Computed values

At the HSE06-D3(BJ)//r2SCAN+rVV10 level, the reaction toluidine → C7H8N* + H* (by N-H scission, opening one of the surface's Si-N bonds; toluidine = p-toluidine) on a-Si<sub>3</sub>N<sub>4</sub> with 4.3 NH<sub>2</sub>/nm² and 4.3 NH/nm² (cell footprint 1.16 nm²) (remark: r2SCAN+rVV10 missed its lab check on barriers; its edge-sharing tetrahedra may be unusually reactive; one patch of a glass that a learned potential made; the slab has a lower form) shows an activation energy E<sub>a</sub> referenced to the adsorbed state of 1.58 eV and an apparent activation energy relative to the separated reactants of 0.57 eV.
At the harmonic transition-state theory on optB88-vdW//rev-vdW-DF2 level, the step in which adsorbed Co(CH<sub>3</sub>)Cl and adsorbed H react to give adsorbed CoCl and adsorbed CH<sub>4</sub> on Al/Co-terminated CoAl(110) (remark: the same calculation in rev-vdW-DF2 missed its lab check on barriers; the program warned about an electronic state; the saddle is only one stage's, and another may be higher; DFT didn't follow the whole path) shows a log10(k<sub>rev</sub>/s⁻¹) at 300 °C, per site at unit coverages of 4.2.